Simulation summary

orthorhombic NaCuMnSe<sub>2</sub>S in Cmcm by DFT-r2SCAN → Cu quadrupolar coupling magnitude 2.35 MHz, frequency of the uppermost Cu NQR line 1.23 MHz, Mn-site V<sub>zz</sub> 2.12 ×10²¹ V/m², asymmetry parameter of the electric field gradient at Mn 0.11, Mn quadrupolar coupling magnitude 16.9 MHz, frequency of the uppermost Mn NQR line 5.07 MHz
triclinic C<sub>10</sub>H<sub>8</sub>ClNO in P-1 by r2SCAN+rVV10 → N quadrupolar coupling magnitude 4.06 MHz, frequency of the uppermost N NQR line 3.06 MHz, Cl-site V<sub>zz</sub> 33.3 ×10²¹ V/m², asymmetry parameter of the electric field gradient at Cl 0.18, Cl quadrupolar coupling magnitude 65.8 MHz, frequency of the uppermost Cl NQR line 33.1 MHz
orthorhombic Mg(OH)F in Pnma by DFT-r2SCAN → O quadrupolar coupling magnitude 7.71 MHz, frequency of the uppermost O NQR line 2.31 MHz, H-site V<sub>zz</sub> 4.38 ×10²¹ V/m², asymmetry parameter of the electric field gradient at H 0.00, H quadrupolar coupling magnitude 0.303 MHz, frequency of the uppermost H NQR line 0.227 MHz
tetragonal Pt-Zn-Bi compound Pt<sub>5</sub>ZnBi in P4/mmm by DFT-r2SCAN → Bi quadrupolar coupling magnitude 152 MHz, frequency of the uppermost Bi NQR line 25.4 MHz
Zn8Ga2Al in C2/m by DFT-r2SCAN → Al quadrupolar coupling magnitude 7.32 MHz, frequency of the uppermost Al NQR line 2.09 MHz
tetragonal Ru-Cu-Al compound RuCuAl<sub>2</sub> in P4/mmm by DFT-r2SCAN → Cu quadrupolar coupling magnitude 25.9 MHz, frequency of the uppermost Cu NQR line 13.0 MHz, Al-site V<sub>zz</sub> 0.08 ×10²¹ V/m², asymmetry parameter of the electric field gradient at Al 0.00, Al quadrupolar coupling magnitude 0.278 MHz, frequency of the uppermost Al NQR line 0.083 MHz
Zr2Ni6Zn in C2/m by DFT-r2SCAN → Zn quadrupolar coupling magnitude 12.3 MHz, frequency of the uppermost Zn NQR line 3.43 MHz
orthorhombic AlOF in Pmmn by r2SCAN+rVV10 → O quadrupolar coupling magnitude 1.37 MHz, frequency of the uppermost O NQR line 0.411 MHz, F-site V<sub>zz</sub> 7.78 ×10²¹ V/m², asymmetry parameter of the electric field gradient at F 0.81
Ca2NiFeN2 in Pmmm by DFT-r2SCAN → Ni quadrupolar coupling magnitude 10.4 MHz, frequency of the uppermost Ni NQR line 5.23 MHz, Fe-site V<sub>zz</sub> -13.5 ×10²¹ V/m², asymmetry parameter of the electric field gradient at Fe 0.11
tetragonal nickel indium antimonide (Ni<sub>9</sub>In<sub>2</sub>Sb) in P4/mmm by DFT-r2SCAN → Sb quadrupolar coupling magnitude 17.3 MHz, frequency of the uppermost Sb NQR line 5.20 MHz
monoclinic C<sub>4</sub>H<sub>8</sub>ClN in P2<sub>1</sub>/c by r2SCAN+rVV10 → Cl quadrupolar coupling magnitude 4.57 MHz, frequency of the uppermost Cl NQR line 2.52 MHz
RbAmGeS4 in P21 by r2SCAN+rVV10 → Ge quadrupolar coupling magnitude 12.2 MHz, frequency of the uppermost Ge NQR line 1.97 MHz